## NiTeS (space group P3m1, #156)
r²SCAN+rVV10 results
nearest-neighbour Ni–S distance: 2.33 Å
nearest-neighbour Ni–Te distance: 2.52 Å

## Cu(AsF6)F (space group Imma, #74)
r²SCAN results
net magnetic moment μ: 0.00 Bohr magnetons per atom

## Zn2WO4 (space group C2/c, #15), V_O, on the 8f position with (x, y, z) = (0.15, 0.29, 0.68)
r²SCAN with HSE06 band edges results
trap level Et − Ev (−1/−2): 1.37 eV
trap depth Ec − Et (−1/−2): 0.50 eV

## chalcopyrite MgSnAs2, As_Sn
r²SCAN+rVV10 with HSE06 band edges results
no-phonon line energy for hole trapping by the defect in charge state 0: 0.87 eV
lattice relaxation energy for hole capture by the 0 charge state: 0.17 eV
average phonon energy ⟨ħω⟩ for hole trapping at a defect of charge 0: 24 meV
Huang–Rhys factor S (lower bound, hole capture, q = 0): 7.2
classical NMP hole-capture barrier (initial charge state 0): 0.69 eV
luminescence peak if a centre of charge 0 captures a hole radiatively: 0.69 eV

## BaPtGa3 (112) (space group I4mm, #107), outermost layer Pt, subsurface BaGa2
r²SCAN results
work function Φ: 3.26 eV

## Ir3Ge (110) (space group I4/mcm, #140), outermost layer half a layer of Ir, subsurface Ir
r²SCAN results
direction-averaged surface stress (tensile positive): 0.9 N/m

## monoclinic HfO2 (space group P21/c, #14), H_i–Ti_Hf pair
r²SCAN results
E_bind (Ti_Hf^{0} + H_i^{+1} → (Ti_Hf-H_i)^{+1}, isolated defects minus complex): 0.17 eV
E_bind (Ti_Hf^{-1} + H_i^{+1} → (Ti_Hf-H_i)^{0}, isolated defects minus complex): 0.58 eV
E_bind (Ti_Hf^{-1} + H_i^{-1} → (Ti_Hf-H_i)^{-2}, isolated defects minus complex): -0.07 eV
E_bind (Ti_Hf^{-2} + H_i^{-1} → (Ti_Hf-H_i)^{-3}, isolated defects minus complex): -0.26 eV

## CdZnSe2 (space group P-4m2, #115), Li_Cd
HSE06 results
trap level Et − Ev (+1/0): 0.01 eV
trap depth Ec − Et (+1/0): 1.83 eV
trap level Et − Ev (0/−1): 0.08 eV
trap depth Ec − Et (0/−1): 1.76 eV

## Sr2ZnS3 (space group Pnma, #62), S_i
r²SCAN with HSE06 band edges results
trap level Et − Ev (+2/+1): 0.32 eV
trap depth Ec − Et (+2/+1): 3.06 eV
trap level Et − Ev (+1/0): 0.52 eV
trap depth Ec − Et (+1/0): 2.86 eV
trap level Et − Ev (0/−2): 2.89 eV
trap depth Ec − Et (0/−2): 0.49 eV

## Mg2Ga2SeS4 (space group P-3m1, #164), Mg_Ga, Δμ at the growth limit of lowest defect ΔHf
r²SCAN+rVV10 with HSE06 band edges results
formation energy E_f of the defect with charge 0 for a Fermi level at the top of the valence band: 0.36 eV
formation energy E_f of the defect with charge -1 for a Fermi level at the top of the valence band: 0.52 eV

## Fe5Al2Si (100) (space group I4/mmm, #139), outermost layer Fe5Al2Si, subsurface Fe5Al2Si
r²SCAN results
atom-projected moment m of the Fe atoms closest to the surface: 2.68 μB

## T2-MgAl2C2, Li_Mg
r²SCAN with HSE06 band edges results
trap level Et − Ev (0/−1): 0.02 eV
trap depth Ec − Et (0/−1): 2.47 eV

## Zn4B6O13 (space group I-43m, #217), Al_Zn, Δμ at the growth limit of lowest defect ΔHf
r²SCAN with HSE06 band edges results
formation energy with the Fermi level at midgap: -0.38 eV

## melilite-type Ba2MgSi2O7, Li_Mg
HSE06 results
remark: further charges may be stable
trap level Et − Ev (0/−1): 1.00 eV
trap depth Ec − Et (0/−1): 5.27 eV

## Y2Mg17 (01-12) (space group R-3m, #166), outermost layer Mg (out of 3 Mg), subsurface 3 Mg and 3 Mg
r²SCAN results
work function Φ: 3.72 eV

## α-Si3N4, Be_Si, 6c site (0.09, 0.83, 0.29)
DD-RSH-CAM results
remark: further charges may be stable
ZPL energy for electron capture by the -1 charge state: 4.86 eV
reorganisation energy λ for electron capture by a centre of charge -1: 1.03 eV
average vibrational quantum for electron capture by a centre of charge -1: 94 meV
Huang–Rhys factor (lower bound) for electron capture in the -1 charge state: 10.9
classical electron capture barrier for charge state -1: 3.55 eV
luminescence peak if a centre of charge -1 captures an electron radiatively: 3.82 eV

## Pb0.378Mg0.622Se (space group Fm-3m, #225), random alloy
r²SCAN+rVV10 results
enthalpy of formation: -1.10 eV per atom

## Ba2MoO5 (space group P1), (001) surface, ending in O over Ba, O and Ba, from the bulk band edges
HSE06 results
ionisation energy: 5.70 eV

## bixbyite In2O3, Na_In, 24d (0.28, 0, 0.25), at the defect's most favourable chemical potentials
r²SCAN with HSE06 band edges results
remark: further charges may be stable
formation energy with the Fermi level at midgap: 3.53 eV

## monoclinic ZrO2 (space group P21/c), Si on Zr's site
HSE06 results
remark: some electrons of Si_Zr(-2) may be the host's own
trap level Et − Ev (−1/−2): 4.83 eV
trap depth Ec − Et (−1/−2): 0.38 eV

## Pr4NS3Cl3 (10-10) (space group P63mc, #186), outermost layer S, subsurface 2 Cl, from the bulk band edges
HSE06 results
remark: 4f levels left out
CBM depth below vacuum: 2.51 eV

## chalcopyrite CuAlS2, neutral V_Cu, Cu-rich growth conditions
r²SCAN results
defect formation energy without geometry optimisation: 0.89 eV

## Nb2AuSn (112) (space group I4/mmm, #139), outermost layer Nb2AuSn, subsurface Nb2AuSn
r²SCAN results
work function Φ: 4.32 eV

## Zn4(P2S6)3 (space group C2/m), Cl on S's site, site 8j at 0.08 0.35 0.34
r²SCAN+rVV10 with HSE06 band edges results
trap level Et − Ev (+1/0): 1.49 eV
trap depth Ec − Et (+1/0): 1.27 eV
trap level Et − Ev (0/−1): 1.58 eV
trap depth Ec − Et (0/−1): 1.18 eV